Computed values

| formula | space group | method | result |
|---|---|---|---|
| MgLi2SiS4 | I-42m | PET-MAD-S 1.6 (machine-learned potential) | lowest Γ-point phonon frequency excluding acoustic modes (imaginary reported as negative) 118.2 cm⁻¹ |
| RaAs2O6 | P-31m | DFT (PBEsol) | volume 14.1 Å³/atom |